{"formula": "selenium disulfide (SeS₂)", "sg": "C2", "xc": "PBE+D4", "remark": "doubtful: the cell and its end members may not have kept one structure", "enthalpy of mixing ΔH_mix with respect to pure P3121 sulfur and P3121 selenium [meV per atom]": 27.45}